Simulation summary

Crystal; Symmetry; Theory; Calculated bandgap energy [eV]
Bi2CuPaS6; R3; r²SCAN+rVV10; 1.5
Na3Tl3FeBr8; C2/m; r²SCAN+U+rVV10; 2.9
CsPaS3; Pm-3m; hybrid DFT (HSE06); 2.1
Ni5SiSb; P4/mmm; DFT (r2SCAN); 0.0